- Na₃H₂F [Immm]: PBE0-1/3+SOC minimum optical phonon frequency ω_min at the Γ point (imaginary modes negative) 148.5 cm^-1
- PtV [Pm3̄m]: BLYP calculated energy gap 0.00 eV
- AlMn₃Cr₂ [P4/mmm], under 10 GPa pressure: HSE06 atomic volume 10.7 Å3/atom
- SnCd₂Mg [P4/mmm]: WC DOS within ~0.2 eV of EF 0.416 states/eV per atom